Simulation summary

We ran r2SCAN+rVV10 on RbYS2 (space group R-3m) and found that its D_calc is 3.67 g/cm^3, its formation energy with respect to competing phases is -205 meV per atom and its cohesive energy per atom is 5.01 eV atom⁻¹.
We ran DFT (r2SCAN) on La2Y4NiAl2 (space group Immm) and found that its D_calc is 4.88 g/cm^3, its cohesive energy per atom is 4.29 eV atom⁻¹ and its DOS at the Fermi level is 0.764 per eV per atom.
When ScCoGa5 (space group P4/mmm) is calculated with DFT (r2SCAN), the D_calc is 6.81 g/cm^3, the formation energy with respect to competing phases is -25 meV per atom, the cohesive energy per atom is 3.71 eV atom⁻¹ and the DOS at the Fermi level is 0.29 per eV per atom.
When Fe2CoNi (space group P4/mmm) is calculated with DFT (r2SCAN), the enthalpy of formation is -0.10 eV atom⁻¹.